Computed values

Calculations on In on Mo's site in MoN (Pnma) (rich limits set by the pure elements or spontaneous vacancies, ignoring other compounds) with PBEsol on r2SCAN geometries (remark: not checked against measurements; the perfect host can distort, which makes this less sure) yield a dissolution energy of In from bulk In (Mo-rich) of 3.44 eV and a dissolution energy of In from bulk In (N-rich) of 2.37 eV.
Calculations on a substitutional Sb impurity at the Al site in cubic AuAl2 (Fm-3m, no. 225) (chemical potentials bounded by the elemental phases or spontaneous vacancy formation, competing compounds not considered) with optB86b-vdW on r2SCAN geometries (remark: not checked against measurements) yield a dissolution energy of Sb from bulk Sb (Au-rich) of 0.74 eV and a dissolution energy of Sb from bulk Sb (Al-rich) of 1.40 eV.
With PBEsol on r2SCAN geometries, we obtain for a substitutional Ca impurity at the Mo site in tetragonal Mo2N (I4_1/amd, no. 141) (remark: not checked against measurements; the host's order may not be its lowest; the perfect host can distort, which makes this less sure; may not be converged with the cell's size) a dissolution energy of Ca with elemental bulk Ca and Mo as reference states of -0.24 eV.
Calculations on the Sb interstitial in hexagonal Ti3SiC2 (P6_3/mmc, no. 194) with r2SCAN (remark: not checked against measurements; it pushes an atom of Si off its site) yield a Sb defect formation energy (reference: elemental bulk Sb) of 1.45 eV.
Calculations on a substitutional Be impurity at the N site in hexagonal TaN (P-6m2, no. 187) with r2SCAN (remark: not checked against measurements; may not be converged with the cell's size) yield a solution energy of Be relative to bulk Be and N2 of 6.62 eV.
With r2SCAN, we obtain for a single interstitial Co atom in a-ZrSiO4 (charge +1, Fermi level at the gap centre, ⟨lowest-energy site⟩ averaged over the simulation cells) (remark: not checked against measurements; a learned potential made the glass) a solution energy with respect to elemental bulk Co of 0.70 eV and a solution energy (atomic Co reference) of -3.92 eV.
Calculations on a substitutional K impurity at the Mo site in cubic Mo3Al (Pm-3n, no. 223) (chemical potentials bounded by the elemental phases or spontaneous vacancy formation, competing compounds not considered) with optB86b-vdW on r2SCAN geometries (remark: not checked against measurements) yield a dissolution energy of K from bulk K (Mo-rich) of 6.63 eV and a dissolution energy of K from bulk K (Al-rich) of 6.32 eV.
With PBEsol on rescaled r2SCAN geometries, we obtain for interstitial O in NiSi (Pnma) (most stable site, O taken from O2 gas) (remark: not checked against measurements) a solution energy without ZPE correction of 0.06 eV and a solution energy including r2SCAN zero-point energy of 0.10 eV.
Calculations on an extra La atom in amorphous Ta50C25N25 (relaxed from the largest voids, mean over sites) with r2SCAN (remark: not checked against measurements; a learned potential made the glass; an estimate, as the glass settled further at some sites) yield a solution energy with respect to elemental bulk La of 0.73 eV.
Calculations on a single interstitial Na atom in a-Ru72B28 (largest interstitial voids as initial sites, relaxed, arithmetic mean over sites) with RPBE on r2SCAN geometries (remark: not checked against measurements; a learned potential made the glass) yield a solution energy with respect to elemental bulk Na of 2.79 eV.
Calculations on a substitutional Ti impurity at the Ir site in orthorhombic IrSi (Pnma, no. 62) with RPBE on r2SCAN geometries (remark: not checked against measurements) yield a dissolution energy of Ti with elemental bulk Ti and Ir as reference states of -0.03 eV.
With r2SCAN, we obtain for a single interstitial Au atom in a-Si2N2O (charge +1, Fermi level at the gap centre, ⟨lowest-energy site⟩ averaged over the simulation cells) (remark: not checked against measurements; a learned potential made the glass) a solution energy with respect to elemental bulk Au of 2.69 eV and a solution energy (atomic Au reference) of -0.74 eV.